Calculated properties

CdSnCl$_{6}$, free-standing 2D crystal / MACE-MPA-0 (machine-learned potential) / average two-dimensional elastic modulus E$_{2D}$: 13.97 N/m